At the HSE06+D3 level, Ga<sub>2</sub>TeS [R3m] shows a calculated band gap E<sub>g</sub> of 1.44 eV.
According to PBEsol, NbRh<sub>2</sub>Zn [Fm-3m] has a mean density of states in a window of roughly ±0.2 eV centred on E<sub>F</sub> of 0.779 states/eV per atom and an average electron speed at the Fermi level of 2.719 10⁵ m/s.